When zinc-blende SiGe (110) (F-43m, #216) (hydrogen-terminated film, 17.7 Å thick) is calculated with DFT (PBEsol), the ionization energy is 4.40 eV. We ran DFT (PBEsol) on the Cl_S defect (site 1 of 3) in a sheet of Pt4SeS7 (1 out of 21) (remark: doubtful) and found that its work function is 4.99 eV. We ran DFT (PBEsol) on Nb substituting for Mo (site 2 of 2) in WMo3N4 (P-3m1) (1 in 12) and found that its density of states within about 0.4 eV of the Fermi level is 0.377 states/eV per atom. When the (001) surface of WTiO4 (P21/c) (7.4 Å film) is calculated with DFT (PBEsol), the density of states within about 0.2 eV of the Fermi level is 0.405 states/eV per atom. We ran DFT (PBEsol) on ZnK4PAs (R3m, #160) and found that its lowest optical phonon at the zone centre (negative if imaginary) is 44.09 cm⁻¹. When Ga5P4Sb (Imm2, #44) is calculated with DFT (PBE), the lowest optical phonon at the zone centre (negative if imaginary) is 56.17 cm⁻¹. We ran DFT (PBE) on Si2GeSn (11-20) (P3m1, #156) (hydrogen-terminated film, 6.2 Å thick) and found that its electron affinity is 3.12 eV. We ran Stillinger-Weber (force field) on Hg2TeSe (P-4m2, #115) and found that its bulk modulus is 46 GPa. When the Mg_Na defect in NaAlI4 (sodium aluminum iodide) (Pnma, #62) (1 out of 4) is calculated with r2SCAN meta-GGA, the net spin moment of the cell is 1.001 μB and the largest spin moment on one atom is 0.199 μB. In experiments on SiO2 (phase not stated), the electron affinity is 0.9 eV. When the (001) surface plane of stishovite (silicon(IV) oxide) (P42/mnm, #136) (t_film = 5.4 Å) is calculated with RPBE, the electron affinity is 3.64 eV. When ZrSiC2 (R3m) is calculated with DFT (PBE) (remark: without LO-TO splitting), the top optical phonon is 746 cm-1. When Nb substituting for Si in γ-Fe2SiO4 (Fd-3m) (1 in 4) is calculated with DFT-LDA (remark: doubtful), the substitution energy is 0.67 eV. We ran SCAN on the B_Ge defect (site 2 of 2) in SnGe2SiO8 (Imm2, #44) (16.7% B doping) and found that its largest spin moment on one atom is 0.687 μB. When CdBaSbF (100) (P4/nmm, #129) (t_film = 4.6 Å) is calculated with PBE+D3(BJ) (remark: doubtful: it includes the strain energy of another functional's geometry), the surface energy is 0.63 J/m2. When the (001) surface of rutile MnF2 (P42/mnm) (9.9 Å film) is calculated with WC (remark: not the ground state), the largest spin moment on one atom is 4.477 μB. When epsilon-tungsten hemicarbide is calculated with DFT (PBEsol), the density of states within about 0.4 eV of the Fermi level is 0.547 states/eV per atom. When a sheet of GaS is calculated with RPBE, the electron affinity is 3.60 eV. In experiments on Fe (phase not stated), the mean surface energy is 2.1 J/m² (generally measured just below melting point). When the (001) surface plane of Fe (elemental iron) (Fm-3m, #225) (t_film = 3.4 Å) is calculated with MACE-MPA-0 (machine-learned potential), the surface energy is 2.15 J/m2. When the La_i^{0} defect in La5Sb3 (P63/mcm, #193) (supercell size: 32 atoms) is calculated with r2SCAN meta-GGA (remark: doubtful: the result may have an error that comes from the set-up or the analysis), the largest shift of a host atom is 2.349 Å. When the I_Se defect in MoWS3Se (P3m1, #156) (1 out of 4) is calculated with DFT (PBE) (remark: doubtful: it includes the strain energy of another functional's geometry), the substitution energy is 1.90 eV. When Al2AsP (11-20) (P3m1, #156) (t_film = 9.8 Å) is calculated with HSE06@PBE, the ionization energy is 5.95 eV. We ran DFT (PBE) on a two-dimensional structure of Bi4Sb2STe8 (C2/m, #12) (1 ML) and found that its electron affinity is 4.33 eV. When Al2ScGaB2N6 (Cm, #8) is calculated with rSCAN (remark: doubtful: it includes the strain energy of another functional's geometry), the energy of mixing from GaAl3B2N6 and GaSc3B2N6 in the Cm structure is -30.25 meV/atom. When the (100) surface of MgAg3 (I4/mmm) (6.1 Å film) is calculated with DFT (PBEsol), the mean distance to the nearest neighbour is 2.842 Å, the distance between the film's outermost nuclei is 4.152 Å and the shortest distance between two atoms is 2.820 Å.